Simulation summary

According to r2SCAN, SrGe<sub>4</sub>O<sub>9</sub> (C2) (on the lattice of CaGe4O9) has a mean nearest-neighbor separation of 1.805 Å and an avg. NN distance at the Sr site (7 neighbors) of 2.541 Å.